First-principles data

r²SCAN predicts that Ti5CN4 [Immm] has a dNN(Ti–N) of 2.11 angstrom and a dNN(Ti–C) of 2.12 angstrom.